| Crystal | Symmetry | Functional | Result | lab value |
|---|---|---|---|---|
| monoclinic Cr$_{2}$O$_{8}$PaTl | C2/m | r²SCAN shifted to the HSE06 gap | refractive index for 589 nm light polarised parallel to the b-axis 2.16; refractive index n for 589 nm light polarised at 46° to the c axis 2.17; index of refraction at 44° to the a-axis for a wavelength of 589 nm 2.28 | - |
| rhombohedral B$_{4}$BiO$_{12}$Sc$_{3}$ | R32 | r²SCAN shifted to the HSE06 gap+SOC | real part of the refractive index at 589 nm with the electric field perpendicular to c 2.00; real part of the refractive index for E ∥ c at 589 nm 1.93 | - |
| monoclinic Ca$_{2}$F$_{8}$Rh | C2/m | r²SCAN shifted to the HSE06 gap | principal refractive index at 589 nm (16° from b) 1.58; index of refraction at 32° to the a-axis for a wavelength of 589 nm 1.68; refractive index n for 589 nm light polarised at 12° to the c axis 1.90 | - |
| Li2O | P42/mnm | r²SCAN shifted to the HSE06 gap | real part of the refractive index at 589 nm with the electric field perpendicular to c 1.69; real part of the refractive index for E ∥ c at 589 nm 1.56 | Li2O (antifluorite (C1), Fm-3m): refractive index = 1.644 (at 589 nm); Li2O (cubic, Fm-3m): refractive index = 1.644 (at 589 nm, 298 K) |